DFT results

compound, space group, functional, cell volume per atom [Å3/atom]
Mn10FeNiCo8, I4/mmm, DFT-PBEsol, 11.1